DFT results

We ran HISS on the Ti-Nb-Bi compound TiNbBi (P4/nmm, No. 129) and found that its lowest Γ-point phonon frequency excluding acoustic modes (imaginary reported as negative) is 80.23 cm^-1.